Computed values

PBE gives the Ge2BiSbTe5 (010) surface (Cm) (12.3 Å thick layer) an E_vac − E_CBM of 4.01 eV.